Computed values

[HISS] Zr₃C₂O [C2/m], (010) face, 4.9 Å film: electronic DOS in a window of about ±0.2 eV centered on the Fermi energy = 0.206 states/eV per atom
[DFT-r2SCAN] Sr₂LaTe₃ [P-3m1]: electronic DOS in a window of about ±0.2 eV centered on the Fermi energy = 0.355 states/eV per atom
[DFT (LDA)] RuRh₄ [I4/m], (001) face, 7.5 Å film: electronic DOS in a window of about ±0.2 eV centered on the Fermi energy = 1.721 states/eV per atom
[DFT-HSE06] Ta₅Cu [C2/m]: electronic DOS in a window of about ±0.2 eV centered on the Fermi energy = 0.665 states/eV per atom
[DFT-PBEsol] LuPb₂ [I4/mmm], (100) face, 5.8 Å film: electronic DOS in a window of about ±0.2 eV centered on the Fermi energy = 1.101 states/eV per atom
[DFT-PBEsol] Fr2TaCl6 [Fm-3m]: electronic DOS in a window of about ±0.2 eV centered on the Fermi energy = 1.190 states/eV per atom, arithmetic mean of the Voigt and Reuss shear moduli = 5.55 GPa, E_VRH = 14.25 GPa, stiffness matrix element C11 = 16.74 GPa, stiffness matrix element C12 = 8.16 GPa, stiffness matrix element C44 = 6.59 GPa
[DFT-r2SCAN] Ta₂NbAl₂, film with its surfaces parallel to the (100) planes, about 14 Å thick (on the ordered crystal's own axes), with In for the outermost Al: electronic DOS in a window of about ±0.2 eV centered on the Fermi energy = 0.525 states/eV per atom
[DFT-PBEsol] Ba₂O [P4/nmm]: electronic DOS in a window of about ±0.2 eV centered on the Fermi energy = 0.680 states/eV per atom
[DFT-r2SCAN] VNi₂Al [P4/mmm]: electronic DOS in a window of about ±0.2 eV centered on the Fermi energy = 0.881 states/eV per atom, average vF = 3.326 10⁵ m/s
[DFT-HSE06] Ir₄Al, film with its surfaces parallel to the (100) planes, about 9 Å thick ({310} on the underlying cubic axes), with Pt for the outermost Ir: electronic DOS in a window of about ±0.2 eV centered on the Fermi energy = 0.518 states/eV per atom
[DFT-PBEsol] Ba₂Zn [I4/mmm]: electronic DOS in a window of about ±0.2 eV centered on the Fermi energy = 1.037 states/eV per atom, average vF = 3.984 10⁵ m/s
[DFT (LDA)] TiRuSi [Pnma], (010) face, 7.9 Å film: electronic DOS in a window of about ±0.2 eV centered on the Fermi energy = 0.827 states/eV per atom
[r2SCAN+rVV10] CoNi₂Te₂ [Ibam], (010) face, 10.4 Å film: electronic DOS in a window of about ±0.2 eV centered on the Fermi energy = 0.679 states/eV per atom
[DFT-r2SCAN] CePd₂Si₂ [I4/mmm], (100) face, 4.1 Å film: electronic DOS in a window of about ±0.2 eV centered on the Fermi energy = 0.913 states/eV per atom, spin polarization ratio near the Fermi energy = 14.74 %, highest spin moment of any atom = 0.943 μ_B
[DFT-PBEsol] HfNb₂B₄ [Immm], (010) face, 8.3 Å film: electronic DOS in a window of about ±0.2 eV centered on the Fermi energy = 0.565 states/eV per atom
[r2SCAN+SOC] SrIrZnSn [R3m]: electronic DOS in a window of about ±0.2 eV centered on the Fermi energy = 0.303 states/eV per atom, average vF = 5.775 10⁵ m/s
[DFT-r2SCAN] Ta₂Nb [P-3m1]: electronic DOS in a window of about ±0.2 eV centered on the Fermi energy = 1.226 states/eV per atom, average vF = 4.039 10⁵ m/s
[BEEF-vdW] ScNiAl₄ [P2₁/m], (110) face, 7.6 Å film: electronic DOS in a window of about ±0.2 eV centered on the Fermi energy = 0.586 states/eV per atom
[OFR2] Pt₃S₂Se₂Te₂ [Cm]: electronic DOS in a window of about ±0.2 eV centered on the Fermi energy = 0.272 states/eV per atom
[HSE12s] Fe5CoNi4 [P4/mmm], (110) surface, 3.5 Å film: electronic DOS in a window of about ±0.2 eV centered on the Fermi energy = 0.241 states/eV per atom, spin polarization ratio near the Fermi energy = 7.45 %, highest spin moment of any atom = 3.503 μ_B
[DFT-HSE06] Mg₂GaAl₂ [P2/m], (001) face, 20.7 Å film: electronic DOS in a window of about ±0.2 eV centered on the Fermi energy = 0.345 states/eV per atom
[DFT-PBEsol] NbW₂Mo₄ [Fmmm]: electronic DOS in a window of about ±0.2 eV centered on the Fermi energy = 0.476 states/eV per atom
[r2SCAN+rVV10] Sc₆Ga₂N [Fm-3m], (111) face, 10.0 Å film: electronic DOS in a window of about ±0.2 eV centered on the Fermi energy = 1.066 states/eV per atom
[DFT (LDA)] LuZnSn₂ [P4/nmm], (100) face, 4.3 Å film (remark: doubtful): electronic DOS in a window of about ±0.2 eV centered on the Fermi energy = 0.568 states/eV per atom